- Ga₂PbSe₂S₂ in Cccm: r2SCAN+rVV10 calculated smallest direct gap including spin–orbit coupling (SOC) 2.10 eV
- strontium lead selenide (Sr₃PbSe₄) in Pmmm: r2SCAN+rVV10 calculated smallest direct gap including spin–orbit coupling (SOC) 1.74 eV
- Pb₂SiO₄ in P1̄: DFT (r2SCAN) calculated smallest direct gap including spin–orbit coupling (SOC) 2.89 eV
- RbInSnCl4 in I4mm: r2SCAN+rVV10 calculated smallest direct gap including spin–orbit coupling (SOC) 1.47 eV
- cesium mercury fluoride (Cs₄Hg₃F₁₀) in I4/mmm: DFT (r2SCAN) calculated smallest direct gap including spin–orbit coupling (SOC) 3.11 eV
- Na3SbS3 in P213: DFT (r2SCAN) calculated smallest direct gap including spin–orbit coupling (SOC) 2.81 eV
- IrAsSe in Pbca: DFT (r2SCAN) calculated smallest direct gap including spin–orbit coupling (SOC) 1.70 eV
- barium tin fluoride (BaSnF₄) in Cmcm: DFT (r2SCAN) calculated smallest direct gap including spin–orbit coupling (SOC) 3.80 eV
- Tl₂NaAsCl₆ in R3̄: r2SCAN+rVV10 calculated smallest direct gap including spin–orbit coupling (SOC) 3.54 eV
- barium palladium uranium sulfide (Ba₂PdUS₆) in C2/m: r2SCAN+rVV10 calculated smallest direct gap including spin–orbit coupling (SOC) 0.46 eV
- LiInHfCl6 in P-31c: r2SCAN+rVV10 calculated smallest direct gap including spin–orbit coupling (SOC) 2.89 eV
- calcium gallium tin oxide (CaGa₂SnO₆) in R3: DFT (r2SCAN) calculated smallest direct gap including spin–orbit coupling (SOC) 3.06 eV
- ScPoI in Pmmn: r2SCAN+rVV10 calculated smallest direct gap including spin–orbit coupling (SOC) 0.18 eV
- potassium uranium tungsten oxide (K₂UW₂O₁₀) in Pnma: DFT (r2SCAN) calculated smallest direct gap including spin–orbit coupling (SOC) 2.18 eV
- magnesium hafnium titanium nitride (Mg₃Hf₂TiN₆) in C2/m: DFT (r2SCAN) calculated smallest direct gap including spin–orbit coupling (SOC) 1.22 eV
- magnesium mercury sulfide (MgHgS₂) in P3m1: DFT (r2SCAN) calculated smallest direct gap including spin–orbit coupling (SOC) 1.24 eV